Simulation summary

PBE0-D3(BJ)//ωB97X-D3(BJ) gives the entrance-channel complex of the gas-phase ScCl$_3$ + GeH$_3$ → ScCl$_2$ + GeH$_3$Cl abstraction (2S+1 = 2) (remark: not checked against measurements) a H$_{rel}$ (298 K, separated reactants as zero) of -51.8 kJ/mol. r²SCAN predicts that Cl diffusing interstitially in TiC (space group Fm$\bar{3}$m) (in its stable configuration Cl displaces C and occupies its site, at the highest-energy transition state for 3D diffusion, Cl coordinated by 4 Ti and 2 C, host C off its regular sites) has a Cl Bader charge of -0.82 e and a Cl Bader volume of 17.0 Å^3. PBEsol on rescaled r2SCAN geometries predicts that the B interstitial in Ta$_2$C (space group P$\bar{3}$m1) (p(B$_2$H$_6$) = p(H$_2$) = 1 bar, assuming no compound formation) (remark: not checked against measurements; beyond the dilute limit, so only a formal value) has a common logarithm of the equilibrium B-to-host atom ratio in solid solution at 100 °C of 7.4, a common logarithm of the equilibrium B-to-host atom ratio in solid solution at 400 °C of 6.2 and a common logarithm of the equilibrium B-to-host atom ratio in solid solution at 800 °C of 5.8. HSE gives Ta substituting for Hf in ordered Hf$_{0.5}$Zr$_{0.5}$O$_2$ (space group Pc) (spin state with total moment 1 μB for defect charge 0 and 2 μB for defect charge -1) a trap level E$_t$ − E$_v$ (0/−) of 5.09 eV and a trap depth E$_c$ − E$_t$ (0/−) of 0.53 eV. r²SCAN gives an In atom (bonded to 5 O; 3.48 Å from the defect) at an O vacancy (charge +2; the missing O was bonded to 3 Ga; nearest metals Ga at 2.2 Å, Ga at 2.6 Å, Ga at 2.9 Å, Ga at 3.1 Å and Ga at 3.1 Å) in a-InGaO (In:Ga = 1:5) (remark: not checked against measurements; a learned potential made the glass; without the cell's charged background, about 0.2 eV higher per unit of positive charge; with the core hole its sign may differ) an In 1s BE shift (initial state only) vs. mean In BE of the defect-free film of 0.46 eV and an In 1s BE shift (initial state only, same atom, defective minus pristine) of -0.05 eV. HSE predicts that H interstitial near the o-Hf$_{0.5}$Zr$_{0.5}$O$_2$(100)/a-SiO$_2$ interface (1.8 Å from interface 1 in a-SiO$_2$, bonded to 1 O for q = +1 and to 1 Si for q = -1) (remark: one site in one model; a metastable level; the H stays a proton, with its electrons on the stack's own atoms; its depth differs with its charge; this method missed its lab check; includes rebonding) has a vertical 0 → +1 transition level above the valence band maximum of orthorhombic Hf$_{0.5}$Zr$_{0.5}$O$_2$ of 3.02 eV, an energy gained by relaxing the defect in charge state +1 from the geometry of charge state 0 of 2.49 eV and a configuration coordinate displacement ΔQ for the +1/0 transition of 8.3 amu^½ Å. HISS predicts that Cd substituting for Sn in rutile SnO$_2$ (total magnetic moment 3 μB for q = +1 and 2 μB for q = 0, metastable configuration at q = 0) (remark: such values missed their lab check) has a full width at half maximum of the emission band at 0 K for electron capture at charge +1 of 0.51 eV. PBE0-D3(BJ) on r2SCAN+rVV10 geometries predicts that one NH3 molecule in glassy GeO$_2$ (most stable site in a single supercell, center 2.58 Å from the nearest unperturbed host atom, shortest guest–host distance d(N–Ge) = 2.02 Å) (remark: not checked against measurements; a learned potential made the glass) has a solution energy (relative to the free gas, negative if bound) of -1.75 eV. r2SCAN+rVV10//rev-vdW-DF2 gives Ru(tmm)(CO)3 adsorbed on Al-terminated RuAl(100) precovered with 5.0 C2H5 per nm² (1.61 nm² cell, tmm: trimethylenemethane) (remark: the same calculation in rev-vdW-DF2 missed its lab check on clean surfaces) an adsorption energy, with more negative values meaning stronger binding of -0.42 eV. r2SCAN on r2SCAN+rVV10 geometries predicts that a C atom (in C5H7O2; bonded to 3 H and C; one of 2 alike) of the adsorbed product of the step Cu(acac)2 → Cu(acac)* + acac* on pristine Rh(111) (θ = 1.01 nm⁻²) (remark: the product may have lower forms) has a Bader charge on C in the ground state of -0.05 e, an atoms-in-molecules (AIM) charge on C with the core vacancy present and its charge counted of -1.12 e, a Bader electrons gained by the adsorbate upon core-hole creation (overestimates the charge transfer) of 0.80 and a highest minus lowest initial-state C 1s core-level shift (CLS) among like atoms of 0.13 eV. HSE06 on r2SCAN geometries predicts that an O atom (bonded to 3 In and 1 Ga at 2.13 to 2.26 Å) in amorphous In-Ga-Zn-O (In:Ga:Zn = 3:2:1) (quenched, defect-free, sample ID 3) (remark: such values missed their lab check; a learned potential made the glass) has an oxygen-17 quadrupolar coupling C_Q of 2.60 MHz. DFT-LDA gives polar orthorhombic HfO$_2$ (space group Pca2_1) with 6.25% of the cations replaced by La and 6.25% by Nb (uniform switching through the tetragonal structure, (001) film, ε$_{biax}$ = -2%, one quasirandom Hf$_{28}$La$_2$Nb$_2$O$_{64}$ cell) (remark: the same calculation in r2SCAN+rVV10 missed its lab check; real films switch at far lower fields) an ideal coercive field from the steepest point of the switching energy profile, forward of 12.1 MV/cm and an intrinsic E$_c$ from the steepest slope of the path (backward) of 13.5 MV/cm.